First-principles data

MnSe (manganese monoselenide) (space group No. 166), neutral N<sub>i</sub>, 28-site supercell / DFT-PBEsol (remark: doubtful: the moment doesn't fit the electron count, so bands are partly filled on this k-mesh) / net spin magnetic moment per cell 0.852 Bohr magnetons / maximum spin magnetic moment on a single atom 4.048 Bohr magnetons
In<sub>2</sub>PO<sub>5</sub> (space group No. 2), N<sub>O</sub> (site 3 of 5), 1-in-20 replacement / DFT-r2SCAN / net spin magnetic moment per cell 1 Bohr magnetons / maximum spin magnetic moment on a single atom 0.068 Bohr magnetons
wurtzite AlN (space group P63mc), C substituting for N, 1 in 18 / DFT-PBEsol / net spin magnetic moment per cell 0.998 Bohr magnetons / maximum spin magnetic moment on a single atom 0.274 Bohr magnetons
GeSi<sub>2</sub>N<sub>4</sub> (space group No. 160), In<sub>Si</sub> (6-fold site), 1-in-8 replacement / DFT-PBE (remark: doubtful) / net spin magnetic moment per cell 0.251 Bohr magnetons / maximum spin magnetic moment on a single atom 0.018 Bohr magnetons
Li<sub>2</sub>S (dilithium sulfide) (space group No. 71), neutral V<sub>Li</sub>, biaxially strained by +3.6% in the (110) plane, cell of 24 atoms / DFT-PBEsol (remark: doubtful) / net spin magnetic moment per cell 0.322 Bohr magnetons / maximum spin magnetic moment on a single atom 0.047 Bohr magnetons
α-cristobalite silicon(IV) oxide (space group No. 92), Sb<sub>Si</sub>, 25% Sb substitution / AM05 / net spin magnetic moment per cell 1 Bohr magnetons / maximum spin magnetic moment on a single atom 0.236 Bohr magnetons
Ga<sub>2</sub>SeS (space group No. 156), Cl<sub>Se</sub> (site 4 of 4), 1-in-12 replacement / BLYP+D3 (remark: doubtful) / net spin magnetic moment per cell 0.108 Bohr magnetons / maximum spin magnetic moment on a single atom 0.018 Bohr magnetons
alpha-LiFeO2-type lithium indate, Ni<sub>Li</sub>, 25% Ni doping, +1.2% biaxial strain in the (001) plane / DFT-PBE (remark: doubtful: the moment doesn't fit the electron count, so bands are partly filled on this k-mesh) / net spin magnetic moment per cell 1.244 Bohr magnetons / maximum spin magnetic moment on a single atom 1.142 Bohr magnetons
wurtzite GaP (space group P63mc), neutral P vacancy, 36-atom cell / DFT-PBE (remark: doubtful) / net spin magnetic moment per cell 0.195 Bohr magnetons / maximum spin magnetic moment on a single atom 0.012 Bohr magnetons
ReNCl4 (space group I4), C substituting for N, 1 in 4 / rev-vdW-DF2 (remark: doubtful) / net spin magnetic moment per cell 0.342 Bohr magnetons / maximum spin magnetic moment on a single atom 0.045 Bohr magnetons
ScCu<sub>2</sub>InO<sub>4</sub> (space group No. 164), N<sub>O</sub> (site 2 of 2), 6.25% N substitution / PBEsol+U (remark: doubtful) / net spin magnetic moment per cell 1 Bohr magnetons / maximum spin magnetic moment on a single atom 0.187 Bohr magnetons
rhombohedral perovskite BiAlO<sub>3</sub>, Hg<sub>Al</sub>, 1-in-8 replacement / DFT-PBEsol / net spin magnetic moment per cell 0.999 Bohr magnetons / maximum spin magnetic moment on a single atom 0.163 Bohr magnetons
K2TaNbO6 (space group Fm-3m), neutral K vacancy, 40-atom cell / DFT-PBEsol (remark: doubtful) / net spin magnetic moment per cell 0.015 Bohr magnetons / maximum spin magnetic moment on a single atom 0.001 Bohr magnetons
zinc-blende SiGe (space group F-43m), neutral Ge vacancy, 32-atom cell / DFT-PBE (remark: doubtful: the moment doesn't fit the electron count, so bands are partly filled on this k-mesh) / net spin magnetic moment per cell 0.665 Bohr magnetons / maximum spin magnetic moment on a single atom 0.039 Bohr magnetons
CrMn2O6, Fe substituting for Cr in a sheet, 1 in 4 / DFT-PBE / net spin magnetic moment per cell 32 Bohr magnetons / maximum spin magnetic moment on a single atom 2.800 Bohr magnetons
ScTaFe<sub>2</sub> (space group No. 225), Al<sub>Fe</sub>, 1-in-16 replacement / DFT-PBEsol / net spin magnetic moment per cell 0.141 Bohr magnetons / maximum spin magnetic moment on a single atom 0.049 Bohr magnetons
CoMgCr<sub>4</sub>O<sub>8</sub> (space group No. 216), N<sub>O</sub> (next to 1 Co and 3 Cr), 12.5% N substitution / MS2 (remark: not the ground state) / net spin magnetic moment per cell 14 Bohr magnetons / maximum spin magnetic moment on a single atom 2.847 Bohr magnetons
BaSrTi2O6 (space group I4mm), P substituting for O (6-fold site), 1 in 24 / DFT-PBEsol / net spin magnetic moment per cell 1 Bohr magnetons / maximum spin magnetic moment on a single atom 0.325 Bohr magnetons
normal spinel magnesium indate, neutral H<sub>i</sub>, 28-site supercell / PBE+D3(BJ) (remark: doubtful) / net spin magnetic moment per cell 0.020 Bohr magnetons / maximum spin magnetic moment on a single atom 0.003 Bohr magnetons
H<sub>2</sub>ZnSiO<sub>4</sub> (space group No. 6), Sb<sub>Si</sub>, 1-in-4 replacement / DFT-PBEsol (remark: doubtful) / net spin magnetic moment per cell 0.261 Bohr magnetons / maximum spin magnetic moment on a single atom 0.064 Bohr magnetons
wurtzite indium mononitride (space group No. 186), C<sub>N</sub>, 5.56% C substitution / DFT-PBE (remark: doubtful) / net spin magnetic moment per cell 0.260 Bohr magnetons / maximum spin magnetic moment on a single atom 0.047 Bohr magnetons
aktashite (Cu<sub>6</sub>Hg<sub>3</sub>As<sub>4</sub>S<sub>12</sub>), neutral V<sub>As</sub> (site 2 of 2), 25-site supercell / DFT (LDA) (remark: doubtful) / net spin magnetic moment per cell 0.000 Bohr magnetons / maximum spin magnetic moment on a single atom 0.000 Bohr magnetons
Zn<sub>2</sub>SnGeO<sub>6</sub> (space group No. 146), Li<sub>Zn</sub> (3-fold site), 25% Li substitution / DFT-PBE / net spin magnetic moment per cell 0.999 Bohr magnetons / maximum spin magnetic moment on a single atom 0.070 Bohr magnetons
CdZn<sub>3</sub>O<sub>4</sub> (space group No. 160), N<sub>O</sub> (site 4 of 4), 6.25% N substitution / DFT-PBE (remark: doubtful) / net spin magnetic moment per cell 0.328 Bohr magnetons / maximum spin magnetic moment on a single atom 0.103 Bohr magnetons
Cs<sub>2</sub>AgAlCl<sub>6</sub> (space group No. 225), Sn<sub>Al</sub>, 1-in-4 replacement / DFT-PBEsol (remark: doubtful) / net spin magnetic moment per cell 0.499 Bohr magnetons / maximum spin magnetic moment on a single atom 0.085 Bohr magnetons
InGaAlAs<sub>3</sub> (space group No. 156), neutral V<sub>As</sub> (next to 3 Al and 1 In), 24-site supercell / RPBE+D3 (remark: doubtful: the moment doesn't fit the electron count, so bands are partly filled on this k-mesh) / net spin magnetic moment per cell 0.758 Bohr magnetons / maximum spin magnetic moment on a single atom 0.043 Bohr magnetons
Cu2CaO2 (space group I41/amd), N substituting for O, 12.5% N / PBEsol+U / net spin magnetic moment per cell 1 Bohr magnetons / maximum spin magnetic moment on a single atom 0.165 Bohr magnetons
SnGe3Si2N8 (space group Pm), Bi substituting for Ge (site 1 of 3), 1 in 6 / PBEsol+U (remark: doubtful) / net spin magnetic moment per cell 0.333 Bohr magnetons / maximum spin magnetic moment on a single atom 0.061 Bohr magnetons
LiAsF<sub>6</sub> (lithium hexafluoroarsenate(V)) (space group No. 148), Si<sub>As</sub>, 1-in-4 replacement / WC / net spin magnetic moment per cell 1 Bohr magnetons / maximum spin magnetic moment on a single atom 0.156 Bohr magnetons
TlGaSSe (space group No. 187), As<sub>S</sub>, 1-in-8 replacement / rVV10 (remark: doubtful) / net spin magnetic moment per cell 0.330 Bohr magnetons / maximum spin magnetic moment on a single atom 0.031 Bohr magnetons
Ga<sub>5</sub>AlN<sub>6</sub> (space group No. 157), neutral V<sub>Ga</sub> (site 2 of 2), 36-site supercell / DFT-PBE (remark: doubtful) / net spin magnetic moment per cell 3.001 Bohr magnetons / maximum spin magnetic moment on a single atom 0.449 Bohr magnetons
LuScB<sub>2</sub>S<sub>6</sub> (space group No. 148), Pb<sub>Lu</sub>, 1-in-4 replacement / DFT-r2SCAN (remark: doubtful) / net spin magnetic moment per cell 0.497 Bohr magnetons / maximum spin magnetic moment on a single atom 0.057 Bohr magnetons